First-principles data

Q: What does r2SCAN give for CaSi2P2O2 (No. 43)?
A: The total magnetic moment per atom is 0.0 μB per atom.